DFT results

compound	space group	method	near-Fermi-level density of states (DOS, window half-width ≈ 0.4 eV) [states/eV per atom]	enthalpy of mixing ΔH_mix from the P4/mmm end members WRhNi2 and NbRhNi2 [meV/atom]
NbWRh2Ni4	Cmmm	HSE06	0.691	10.77